Calculated properties

RPBE//rev-vdW-DF2 predicts that F-precovered (15.4 atoms/nm²), Si-terminated C54-TiSi2(111) with adsorbed SiH2Cl2 (lateral cell area: 1.36 nm²) (remark: the same calculation in rev-vdW-DF2 missed its lab check on clean surfaces; the surface itself rearranges; the layer rearranges into a lower form than its reference; an adsorbed state may be short-lived; may include a further rebuilding of the surface; it binds differently on the clean surface) has a shift in adsorption energy vs. the clean surface (positive if weaker) of -0.17 eV.
r2SCAN ΔSCF on r2SCAN+rVV10 geometries gives an N atom (bonded to O and Si of the surface; accepting an H bond from O) of adsorbed atomic N on amorphous SiO2 with 4.1 OH per nm² (coverage 0.69 per nm²) (remark: not checked against measurements; one small patch, and a learned potential made the glass; the surface is metastable, as it has a lower form; a bond of the surface opens; less sure, as electrons probably drifted into a level that the hole pulls down; about the mean of a spin-split line) a N 1s chemical shift referenced to the nitrogen atom bonded to 3 H in the free NH3 molecule of 0.15 eV and an electronic relaxation part of the nitrogen 1s XPS shift, referenced to N attached to 3 H in NH3 vapour of -2.63 eV.
HSE06 predicts that Ag on Zr's site in monoclinic ZrO2 in P21/c (charge 0, spin 1/2, about C1 symmetry, nucleus: Zr with 7 O at 2.05 to 2.29 Å, 2.12 Å from the atom with the most spin) (remark: a lower, rearranged state exists; the isotropic part is numerically unsure by about 3 MHz; the isotropic part lacks core polarization) has an isotropic hyperfine parameter a for zirconium-91 of 12.0 MHz.
HSE06 ΔSCF on r2SCAN+rVV10 geometries gives a Si atom (in C3H9OSi; bonded to O and 3 C) of reacted SiMe3(OH) (split into C3H9OSi (on Hf) and H (on O)) on clean monoclinic HfO2(-111) surface (adsorbed at an areal density of 0.76/nm²) (remark: not checked against measurements; other products may be lower) a core-level Si 2p3/2 binding-energy shift (relative to Si bonded to O and 3 C in gaseous SiMe3(OH)) of -1.06 eV.
optB88-vdW on rev-vdW-DF2 geometries gives an ordered monolayer of the amine C6H7N (R-NH2 → RNH2*, R = phenyl) on bare Rh(111) surface (coverage 4.6 molecules nm⁻², 2 per surface cell) (remark: not checked against measurements; noisy by about 0.05 eV) a substrate work function before coating of 5.47 eV.
DD-PBE0 on HSE06 geometries gives the Tc_Ti defect in tetragonal TiSrO3 (charge +2, spin 1/2, about C1 symmetry, nucleus: O with 1 Ti at 1.96 Å, 1 Tc at 1.98 Å and 2 Sr at 2.73 to 2.75 Å, 1.98 Å from the atom with the most spin) (remark: some of the distortion may be the host's own) a ¹⁷O isotropic hyperfine coupling constant of -0.97 MHz, a ¹⁷O dipolar hyperfine coupling T (A∥ = a_iso + 2T) of -7.76 MHz, a quadrupolar coupling constant χ of oxygen-17 of -2.90 MHz and a N↑ − N↓ in the atom's Voronoi cell of 0.052 electrons.
binary-encounter-Bethe (BEB) theory on G0W0 levels//ωB97X-D3(BJ) gives gaseous InH(OEt) (name: ethoxohydridoindium) (remark: this method missed its lab check) a σ_max (total electron-impact ionization) of 12.9 Å².
PBEsol predicts that a 6-atom Ti cluster on bare tetragonal W2N(001), of the β-Mo2N type (lowest form found, unreacted with the surface) (remark: the same calculation in r2SCAN+rVV10 missed its lab check; the intact adatom is only metastable; a larger cell may hold a lower, longer shape; rests on an intact structure that is metastable against reacting with the surface; the surface is metastable, as it has a lower form) has a binding energy per atom relative to isolated adatoms (positive = bound) of 0.52 eV and an E_(N−1) + E_1 − E_N (adsorbed clusters and isolated adatom) of 0.76 eV.
r2SCAN ΔSCF on r2SCAN+rVV10 geometries predicts that a Si atom (in SiH2; bonded to 2 H, and to F and Si of the surface) of reacted Si2H6 (split into H4Si (with no bond to the surface) and FH2Si (with F from the slab, on Si)) on F–Si(100)(2×1) with one Si–F bond per dimer atom (adsorbed at an areal density of 0.85/nm²) (remark: not checked against measurements; other products may be lower) has a Si 2p3/2 binding energy minus that of Si bonded to 3 H and Si in gaseous Si2H6 of 0.57 eV, a Si 2p3/2 chemical shift in the initial-state approximation, referenced to silicon bonded to 3 H and one Si in the free Si2H6 molecule of 2.29 eV and a final-state contribution to the Si 2p3/2 core-level shift relative to Si bonded to 3 H and Si in gas-phase Si2H6 of -1.72 eV.
PBEsol on r2SCAN+rVV10 geometries gives a polar orthorhombic Hf0.5Zr0.5O2(111) thin film (space group Pca2_1) with iridium (111) top and bottom electrodes shorted together (6 cation planes thick, ordered alloy, fcc Ir strained to fit the film, abrupt single-domain model, polarization counted from cubic fluorite, with 1/2 O added for each outermost cation at its top interface) (remark: not checked against measurements) a shift in the average of the top and bottom electron barriers on switching the polarization from down to up of -0.17 eV and an energy asymmetry between the polar states, E(P_up) − E(P_down) of -0.54 J/m2.
one-shot HSE06 on r2SCAN+rVV10 orbitals and geometries predicts that a free-standing (110) slab of nonpolar orthorhombic (Pbcn) Hf0.5Zr0.5O2 with 4 cation layers (hkl relative to a 5.0 Å × 5.7 Å × 5.2 Å cell, alternating Hf and Zr cation planes, each surface covered with 3 H2O per 39 Å² cell) (remark: the same calculation in r2SCAN+rVV10 missed its lab check; it may have no barrier to the lower form; only metastable) has a surface formation energy (mean of both faces, relative to the crystal and free H2O at 0 K) of -0.2 J/m2 and an adsorption energy per H2O relative to the bare film (negative if favorable) of -1.330 eV.
RPBE//r2SCAN+rVV10 predicts that the reaction SiH2Cl* → SiH2* + Cl* (decomposition of an adsorbed fragment; the group's Cl moves to a surface Ge atom that is bonded to its site, and its Si atom bonds to a surface Ge atom that is bonded to its site) at neighbouring atoms of two dimers in one row (Ge-SiH2Cl and Ge-Cl) on otherwise adsorbate-free Ge(001)-(2×1) (lateral cell area of 2.56 nm²) (remark: r2SCAN+rVV10 missed its lab check on barriers; the reference surface relaxed to a lower form) has a reaction barrier of 0.80 eV.
PBEsol gives the band of the O-H stretch of OH bonded to two Al (one mode per cell) at the reacting site after the step O-SiMe3* + TiCl4 → O-TiCl3* + SiMe3Cl (earlier: SiMe3(NMe2) binds at O-H and loses NMe2 as HNMe2) on hydroxylated α-Al2O3(0001), with 15.3 bridging OH per nm² (1.4 nm² cell) (remark: the product may have lower forms) a mean bond length ⟨r⟩ of the stretching bonds of 0.969 Å.
r2SCAN with half a core hole gives an O atom (neighbours Zn at 1.84 Å (which has 4 O), Zn at 1.90 Å (4 O), In at 2.09 Å (5 O)) in non-crystalline In-Zn oxide of metal composition In:Zn = 1:1 (quenched, defect-free, sample ID 5, 1 eV broadening applied, energy calibrant: measured ZnO peak) (remark: not checked against measurements; a learned potential made the glass) an O K-edge absorption intensity at the top of peak 1 of 3 (as a cross section) of 0.83 Mb, a maximum cross-section σ_max of O K-edge absorption peak 2 of 3 of 0.97 Mb and an O K-edge absorption cross section at the 3rd of 3 peaks of 0.69 Mb.
rev-vdW-DF2 gives the reaction Cu(P(CH3)3)(acac)* → Cu(CH3C(O)CHC(CH2)O)(P(CH3)3)* + H* on Al-terminated θ-CuAl2(001) precovered with 5.5 C2H5 per nm² (1.83 nm² cell, acac: acetylacetonate) (remark: this method missed its lab check on clean surfaces' barriers; the surface itself rearranges; the layer rearranges into a higher form than its reference, and a lower one may exist; it binds differently on the clean surface) a TS energy shift, covered minus clean surface, gas-referenced of 2.74 eV.
harmonic transition-state theory on rev-vdW-DF2 predicts that the surface reaction HCOOH(ads) + I(ads) → HCOO(ads) + HI(ads) on Mo(321) bearing 5.4 preadsorbed I per nm² (lateral cell area: 1.11 nm²) (remark: this method missed its lab check on clean surfaces' barriers; the layer rearranges into a higher form than its reference, and a lower one may exist; the path's real top is probably higher; only an estimate, as no saddle converged) has a log10 of the forward rate coefficient in s⁻¹ per surface site at 200 °C, for unit coverages of the reactants of 7.2, a log10 of the forward rate coefficient in s⁻¹ per surface site at 300 °C, for unit coverages of the reactants of 8.4, a log10 of the forward rate coefficient in s⁻¹ per surface site at 400 °C, for unit coverages of the reactants of 9.3 and a log10 of the reverse reaction rate per site in s⁻¹ at unit coverages and 300 °C of 9.6.